Formula  Case  Theory  Remark  ΔEB(Ga 1s, initial state) with respect to the pristine-film Ga average [eV]  Initial-state Ga 1s core-level shift (CLS) from the same atom's binding energy in the pristine structure [eV]
amorphous InGaZnO4 with a low mass density of 4.75 g cm⁻³  Ga atom (bonded to 4 O; 2.92 Å from the defect) at interstitial H (charge +1; as a hydroxyl; nearest metals In at 2.8 Å, In at 2.8 Å, Ga at 2.8 Å, In at 2.9 Å and Ga at 2.9 Å)  r²SCAN  not checked against measurements; a learned potential made the glass; without the cell's charged background, about 0.2 eV higher per unit of positive charge; with the core hole its sign may differ  0.33  0.20